{"formula": "Ga interstitial at the a-SiO₂/a-InGaZnO₄ interface, structural model 2", "case": "2.3 Å into the amorphous SiO2 from interface 2, bonded to 4 O at charge +3, bonded to 1 O at charge +1", "xc": "HSE", "remark": "one site in one model; its depth differs with its charge; this method missed its lab check", "isotropic part of the 69Ga hyperfine tensor at the atom with the largest spin, charge state +2 [MHz]": 6109.8}
{"formula": "interstitial H in amorphous In-Mg oxide (In:Mg = 5:1)", "case": "145-atom sample no. 2, Fermi level at the conduction band minimum, against ½H2", "xc": "HSE", "remark": "a learned potential made the glass; not checked against measurements; includes a lasting rearrangement of the glass", "lowest formation energy over all sites for a hydroxyl next to two trapped electrons at charge -1 [eV]": 0.06}
{"formula": "the reaction CH3CH2I* → C2H5* + I* on Mo(110) precovered with 2.9 (CH3)3CN per nm²", "case": "1.75 nm² cell", "xc": "harmonic transition-state theory on r2SCAN+rVV10//rev-vdW-DF2", "remark": "the same calculation in rev-vdW-DF2 missed its lab check on clean surfaces' barriers", "log10 of the rate constant of the forward reaction in s⁻¹ at 200 °C": 9.9, "log10 of the rate constant of the forward reaction in s⁻¹ at 300 °C": 10.3, "log10 of the rate constant of the forward reaction in s⁻¹ at 400 °C": 10.7, "300 °C reverse rate constant per site at unit coverages, log10(k/s⁻¹)": -9.2}
{"formula": "interstitial H inside the layer in free-standing monolayer 1T-ZrSe2", "xc": "rev-vdW-DF2", "remark": "the same atoms are lower as another defect; such values missed their lab check", "(+/−) CTL above the VBM [eV]": 0.02, "(+/−) CTL below the CBM [eV]": 0.44, "defect level ε(+1/-1) with respect to the vacuum level [eV]": -5.75}